Computed values

Na (111) deposited on Ti2GaN (0001) by r2SCAN+rVV10 → work per unit area to separate the interface into two free surfaces 1.44 J m⁻², smallest cross-interface atomic separation 2.96 angstrom, contact potential difference V_CPD -2.18 eV
Ta (110) deposited on PrMg (110) by r2SCAN+rVV10 → work per unit area to separate the interface into two free surfaces 2.71 J m⁻², smallest cross-interface atomic separation 2.90 angstrom, contact potential difference V_CPD 1.42 eV
Pnma Ir3Si4(100) on Cmcm YGe(111) by r2SCAN+rVV10 → work per unit area to separate the interface into two free surfaces 2.37 J m⁻², smallest cross-interface atomic separation 2.58 angstrom, contact potential difference V_CPD 1.12 eV
Pmmn TaNi3(001) on Fm-3m Au(110), fit 4 by r2SCAN+rVV10 → work per unit area to separate the interface into two free surfaces 3.55 J m⁻², smallest cross-interface atomic separation 2.47 angstrom, contact potential difference V_CPD -0.104 eV
P63/mmc Pt2B(0001) on Fd-3m YPt2(110) by r2SCAN+rVV10 → work per unit area to separate the interface into two free surfaces 3.30 J m⁻², smallest cross-interface atomic separation 2.51 angstrom, contact potential difference V_CPD 0.977 eV
AgCu2PS4 (010) deposited on YCuS2 (100) by r2SCAN+rVV10 → work per unit area to separate the interface into two free surfaces 0.633 J m⁻², smallest cross-interface atomic separation 2.27 angstrom, interface dipole barrier -0.0536 eV
Pnma NaMgF3(001) on C2/c Nb2O5(100) by r2SCAN+rVV10 → work per unit area to separate the interface into two free surfaces 0.768 J m⁻², smallest cross-interface atomic separation 2.01 angstrom, interface dipole barrier -0.943 eV
PtSe2 (0001) deposited on Nb4O5 (201) by r2SCAN+rVV10 → work per unit area to separate the interface into two free surfaces 1.16 J m⁻², smallest cross-interface atomic separation 2.55 angstrom, contact potential difference V_CPD 1.41 eV
ZrS2 (0001) deposited on La2O2S (0001) by r2SCAN+rVV10 → work per unit area to separate the interface into two free surfaces 0.384 J m⁻², smallest cross-interface atomic separation 3.00 angstrom, interface dipole barrier 0.610 eV
TiAl (110) deposited on BaAgP (10-10) by r2SCAN+rVV10 (remark: this method failed a lab check: work of separation) → work per unit area to separate the interface into two free surfaces 1.25 J m⁻²
cubic ZrO2 (110) deposited on Ge2ON2 (110) by r2SCAN+rVV10 → work per unit area to separate the interface into two free surfaces 2.13 J m⁻², smallest cross-interface atomic separation 1.77 angstrom, interface dipole barrier -2.14 eV
RuAl (110) bonded to AlF3 (10−10) (rhombohedral trifluoride type) by r2SCAN+rVV10 (remark: this method failed a lab check: a work of adhesion's change between two substrates) → reversible work per unit area to separate the interface into two free surfaces 0.840 J m⁻², work of adhesion (capped at twice the metal surface energy) 0.842 J m⁻², Young contact angle θY 134 deg
Fm-3m Rb2O(111) on R-3c Al2O3(0001) by r2SCAN+rVV10 → work per unit area to separate the interface into two free surfaces 2.42 J m⁻², smallest cross-interface atomic separation 1.84 angstrom, interface dipole barrier -5.67 eV
LiCl (100) deposited on Ba2ZrS4 (001) by r2SCAN+rVV10 → work per unit area to separate the interface into two free surfaces 0.403 J m⁻², smallest cross-interface atomic separation 2.44 angstrom, interface dipole barrier 0.580 eV
MoO3 (100) deposited on ZnGa2O4 (100) by r2SCAN+rVV10 → work per unit area to separate the interface into two free surfaces 0.813 J m⁻², smallest cross-interface atomic separation 1.90 angstrom, interface dipole barrier -0.227 eV
P63/mmc Ti(0001) on I-4 BPO4(100) by r2SCAN+rVV10 (remark: this method failed a lab check: work of separation) → work per unit area to separate the interface into two free surfaces 1.67 J m⁻²
P63/mmc MoTe2(0001) on F-43m SiC(111)B by r2SCAN+rVV10 → work per unit area to separate the interface into two free surfaces 0.689 J m⁻², smallest cross-interface atomic separation 2.64 angstrom, interface dipole barrier -0.671 eV
cubic CdS (110) deposited on ZnGeAs2 (110) by r2SCAN+rVV10 → work per unit area to separate the interface into two free surfaces 1.35 J m⁻², smallest cross-interface atomic separation 2.33 angstrom, interface dipole barrier 0.0178 eV
NdSe (100) deposited on CdSiAs2 (101) by r2SCAN+rVV10 (remark: this method failed a lab check: work of separation) → work per unit area to separate the interface into two free surfaces 0.932 J m⁻²
HoAuSn (110) deposited on InP (110) by r2SCAN+rVV10 → work per unit area to separate the interface into two free surfaces 1.52 J m⁻², smallest cross-interface atomic separation 2.57 angstrom, interface dipole barrier -0.502 eV
NiSi (011) deposited on Mo2B (211) by r2SCAN+rVV10 → work per unit area to separate the interface into two free surfaces 3.92 J m⁻², smallest cross-interface atomic separation 2.10 angstrom, contact potential difference V_CPD 0.0313 eV
BaSnO3 (100) deposited on AcOBr (001) by r2SCAN+rVV10 → work per unit area to separate the interface into two free surfaces 0.483 J m⁻², smallest cross-interface atomic separation 2.88 angstrom, interface dipole barrier 1.22 eV
I4/mmm TiAl3(101) on Fm-3m Co2MnSi(211) by r2SCAN+rVV10 → work per unit area to separate the interface into two free surfaces 4.02 J m⁻², smallest cross-interface atomic separation 2.25 angstrom, contact potential difference V_CPD 0.125 eV
TmAu (100) deposited on hexagonal CdS (10-10), coincidence cell 4 by r2SCAN+rVV10 (remark: this method failed a lab check: work of separation) → work per unit area to separate the interface into two free surfaces 1.76 J m⁻²